First-principles data

According to r2SCAN meta-GGA, an O atom (bonded to 2 Ga and 1 Zn; 3.47 Å from the defect) at interstitial H (charge -1; as H on metal; nearest metals Zn at 1.7 Å, Ga at 1.7 Å, Ga at 3.1 Å, In at 3.4 Å and In at 3.4 Å) in amorphous InGaZnO4 (remark: not checked against measurements; a learned potential made the glass; usually not the lowest form at this charge; includes a lasting rearrangement of the glass; without the cell's charged background, about 0.2 eV higher per unit of positive charge; with the core hole its sign may differ) has an initial-state O 1s core-level binding energy shift relative to the O average in the defect-free film of 0.28 eV and an O 1s binding energy shift in the initial-state approximation, relative to the same atom without the defect of -0.07 eV.